| Crystal | Symmetry | Case | measured | Theory | Remark | Result |
|---|---|---|---|---|---|---|
| Ga₈Te₃S₅ | R3m | - | - | the study of doping limits (r²SCAN+rVV10, against HSE06's band edges) | - | p-type doping limit above the valence-band top -0.57 eV; n-type doping limit below the conduction-band bottom -0.16 eV |
| ScAsS | Pnma | - | - | r²SCAN, harmonic | - | lowest optical phonon at Γ (negative if imaginary) by r2SCAN 78 cm⁻¹; highest phonon at Γ without the LO shift by r2SCAN 322 cm⁻¹; lowest phonon among the waves that double the cell (negative if imaginary) by r2SCAN 39 cm⁻¹; most imaginary phonon (negative, or 0 if there is none) by r2SCAN 0 cm⁻¹; top of the phonon spectrum by r2SCAN 340 cm⁻¹; mean phonon frequency by r2SCAN 198 cm⁻¹ |
| Nb₂BaO₆ | Pbam | hydrogen interstitial defect | - | r²SCAN, against HSE06's band edges | - | defect's donor level, below the conduction-band bottom 0.34 eV; defect's deepest level, from the nearer band edge 0.34 eV; defect's acceptor level, above the valence-band top 3.74 eV; formation energy of interstitial H⁺ at the valence-band top, from H2 gas -2.11 eV |
| Mg₃B₂N₄ | P4₂/nnm | zinc substitutional on magnesium | - | the study of a defect (r²SCAN, against HSE06's band edges, with one trapped carrier's self-interaction removed) | - | defect's formation energy in mid-gap, under the growth that favours it 0.81 eV |
| Na4Zn3Se5 | Pnma | - | - | DFT (r2SCAN) | - | energy of formation -1.1 eV/atom |
| HgSe | C2/c | - | HgSe (α, F-43m): formation enthalpy -58 kJ/mol (298 K, average of high-temperature measurements, third law vapour pressure) | r²SCAN+rVV10 | - | energy of formation -0.2 eV/atom |
| PbNi | P4/nmm | (101) surface plane, ISPIN = 1 | - | DFT (r2SCAN) | - | work function 3.9 eV |
| In₄CsAs₃S₂ | P-4m2 | - | - | r²SCAN+rVV10 | - | volume 29 Å³/atom |
| Sn₅Pb₅Se₉S | P4/m | - | - | vdW-DF3-opt2 | - | energy of formation -0.5 eV/atom |
| CdTeO₄ | Pbcn | - | - | DFT (r2SCAN) | - | density 6.38 g/cm³; energy above competing phases -43 meV/atom; cohesive energy 3.64 eV/atom |
| MnC₂H₃PO₆·2H₂O | P2₁/c | (010) surface plane | - | r²SCAN+U+rVV10 | - | ionization energy 5.4 eV |
| Ho₂Si₂O₇ | P2₁/c | - | - | hybrid DFT (HSE06) | 4f levels left out | calculated band gap 6.9 eV |
| Fe₂VSc | Fm-3m | - | - | DFT (r2SCAN) | - | volume 14 Å³/atom |
| ZnCu₄Y₄Ca | P4/m | - | - | DFT (r2SCAN) | - | net moment 0.0 μB/atom |
| willemite-type Zn₂GeO₄ | - | - | - | r²SCAN+rVV10, without spin-orbit coupling, over all directions | - | mean electron mass 0.31 m_e |
| SnMn₃C | Pm-3m | - | - | DFT (r2SCAN) | - | shear modulus 62 GPa; Young's modulus 153 GPa |
| Mo3Al6Si4 | P63/mmc | - | - | DFT (r2SCAN) | - | energy of formation -0.2 eV/atom |
| GaZn₃RbS₅ | C2 | phosphorus substitutional on sulfur | - | the study of a defect (r²SCAN, against HSE06's band edges, with one trapped carrier's self-interaction removed) | - | peak energy of the acceptor's emission 1.63 eV; defect's formation energy in mid-gap, under the growth that favours it 1.10 eV |
| Ni₁₁Zr₃₆YN₁₂ | Pmm2 | (101) surface plane, ISPIN = 1 | - | DFT (r2SCAN) | - | surface energy 1.7 J/m2 |
| Th₂Ba₃Ge₃ | P6₃/mcm | - | - | r²SCAN+rVV10 | - | volume 32 Å³/atom |
| Rb7Hg4TlTe4 | P-43m | - | - | r²SCAN+rVV10 | - | net moment 0.0 μB/atom |
| Ga₉Ge₂SiBiAs₅ | Cm | (80-1) surface plane | - | DFT (r2SCAN) | perhaps lowered by a distortion | surface energy 0.6 J/m2 |
| AgFeCO₆Se | R3 | - | - | r²SCAN+U+rVV10 | - | volume 12 Å³/atom |
| Mo₃Li₂Se₄ | P-1 | - | - | hybrid DFT (HSE06) | - | calculated band gap 1.9 eV |
| Pt₃Ti | P6₃/mmc | - | - | DFT (r2SCAN) | - | bulk modulus 257 GPa |
| rock-salt CaO | Fm-3m | - | formation enthalpy -635.5 kJ/mol (298.15 K) | hybrid DFT (HSE06) | - | energy of formation -3.0 eV/atom |
| Zr₄BN | Cmmm | (130) surface plane | - | DFT (r2SCAN) | - | surface energy 1.7 J/m2 |
| La3MnSi5 | P-62m | - | - | DFT (r2SCAN) | - | net moment 0.3 μB/atom |
| Mg4NbRh4Ga | R-3m | - | - | DFT (r2SCAN) | - | energy of formation -0.5 eV/atom |
| GeSe | Cmcm | - | - | r²SCAN+D4 | - | shear modulus 17 GPa; Young's modulus 43 GPa |
| OsSc₂Si₂ | Pbam | - | - | DFT (r2SCAN) | - | bulk modulus 142 GPa |
| Al₁₀Ni₅Fe₄ | P4/m | - | - | DFT (r2SCAN) | - | energy of formation -0.5 eV/atom |